[r2SCAN+rVV10] MoF6·H2O in Cm, #8: theoretical density = 3.38 g/cc, formation energy with respect to competing phases = 44 meV/atom, E_coh = 4.09 eV/atom